DFT results

- amorphous InGaZnO4 (cooled at 270 K/ps), O atom (bonded to 1 In, 2 Ga and 1 Zn; to 1 In and 2 Ga without the defect; 3.62 Å from the defect) at interstitial H (charge +1; as a hydroxyl; nearest metals Zn at 2.6 Å, Ga at 2.7 Å, In at 2.7 Å, Zn at 2.7 Å and Zn at 2.8 Å): HSE06 on r²SCAN geometries (remark: such values missed their lab check; a learned potential made the glass) quadrupole coupling C_Q of ¹⁷O -3.68 MHz
- amorphous In-Ga-Zn oxide (In:Ga:Zn = 3:1:2), 96 O atoms, defect-free, quenched sample 7: r²SCAN (remark: such values missed their lab check; a learned potential made the glass) mean size of the quadrupole coupling C_Q of ¹⁷O (over all) 3.07 MHz, mean size of the quadrupole coupling C_Q of ¹⁷O (over the 29 bonded to 3 metals) 4.25 MHz, mean size of the quadrupole coupling C_Q of ¹⁷O (over the 67 bonded to 4 metals) 2.55 MHz
- clean anatase TiO$_{2}$ (101) slab, reaction Ti(HCOO)3* + HCOOH(g) → Ti(HCOO)4* + H* (on O) at a top Ti atom (originally bonded to 5 O), 1.55 nm² cell: HSE06-D3(BJ)//r²SCAN+rVV10 (remark: not checked against measurements; a state may be metastable; the last uptake includes an O atom's return to its site) reaction energy of the ligand's uptake -1.11 eV
- clean Cu(100) surface, surface Cu atom (bonded to 8 Cu, and to 2 O of the adsorbate; 0.1 Å above the adsorbate-free surface's top heavy atom; one of 2 alike) beside reacted O3 (split into O (on Cu) and O2 (on Cu)), coverage 0.99 per nm²: RPBE ΔSCF on r²SCAN+rVV10 geometries (remark: other products may be lower) core-level Cu 2p3/2 binding energy (from the Fermi level, calibrated to one measured line) 932.05 eV, core-level Cu 2p3/2 binding-energy shift (relative to the substrate's own line) -0.76 eV
- RhAl in Pm-3m, randomly placed Rh vacancies, 6.1 per 100 lattice sites, or 12% of the Rh sites: LDA on PBEsol geometries density of states at the Fermi level 0.25 states/(eV atom)
- two layers of pseudomorphic Cu on Ru(0001): RPBE (remark: the added element's arrangement is assumed) work function 4.32 eV
- OSiO adsorbed at the (011) face of PtSi with Si termination (axis convention b < a < c): rev-vdW-DF2 net Bader charge on the adsorbate -1.58 e, work function change on adsorption (one adsorbate per 1.58 nm²) -0.01 eV, highest harmonic wavenumber of the adsorbate 854 cm-1
- unpassivated β-Si$_{3}$N$_{4}$(0001), reaction Hf(NMe2)4 → Hf(NMe2)3* + NMe2* (dissociative adsorption), 1.50 nm² cell: RPBE//r²SCAN+rVV10 (remark: r2SCAN+rVV10 missed its lab check on barriers; a higher saddle may lie on the way; the saddle may be that of another motion) activation barrier (from the adsorbed state) 0.67 eV, transition-state energy (relative to the separated reactants) -1.86 eV
- amorphous mixed oxide of indium, gallium and zinc in the atomic proportions 1:3:6, O atom (neighbours Zn at 1.88 Å (which has 3 O), Ga at 1.97 Å (4 O), Zn at 2.04 Å (4 O), Zn at 2.07 Å (4 O); 2.38 Å from the defect) at an O vacancy (charge +2; the missing O was bonded to 1 Ga and 3 Zn; nearest metals Ga at 2.1 Å, Zn at 2.4 Å, Zn at 2.4 Å, Zn at 2.6 Å and Zn at 2.9 Å), 1 eV broadening, energy scale calibrated to ZnO's measured peak: r²SCAN with a full core hole (remark: such values missed their lab check; a learned potential made the glass; includes a lasting rearrangement of the glass) onset of the O K-edge absorption (where the cross-section reaches 0.25 Mb) 532.54 eV, centroid of the O K-edge absorption (over 528 to 548 eV) 538.40 eV, peak energy of the O K-edge absorption (1st of 2 peaks) 534.3 eV, peak energy of the O K-edge absorption (2nd of 2 peaks) 536.8 eV
- Ta in Im-3m, Ag dissolved: RPBE on r²SCAN geometries (remark: the same calculation in r2SCAN missed its lab check) equilibrium activation energy of diffusion as an interstitial, from its most stable site 4.56 eV
- N-adatom 2×2 surface of AlN(0001), covered with H, reaction In(CH3)3(g) + H* → In(CH3)2* + CH4(g) (exchange with a surface group; the molecule's C atom bonds to the surface group's H atom, and the rest of the molecule stays on the surface) at a surface N adatom, 1.00 nm² cell: RPBE//r²SCAN+rVV10 (remark: not checked against measurements; a higher saddle may lie on the way) activation barrier (from the adsorbed state) 1.47 eV, transition-state energy (relative to the separated reactants) 1.41 eV, reverse barrier (from the adsorbed products) 1.71 eV
- gaseous MgCl(OSiMe3), name: chloro(trimethylsiloxo)magnesium: binary-encounter-Bethe (BEB) theory on Hartree-Fock orbitals with an ωB97M-V threshold (remark: not checked against measurements) electron-impact ionization rate coefficient (Maxwellian electrons, kT = 2 eV) 4e-16 m³/s, electron-impact ionization rate coefficient (Maxwellian electrons, kT = 3 eV) 3.5e-15 m³/s, electron-impact ionization rate coefficient (Maxwellian electrons, kT = 5 eV) 2.5e-14 m³/s, electron-impact ionization rate coefficient (Maxwellian electrons, kT = 10 eV) 1.3e-13 m³/s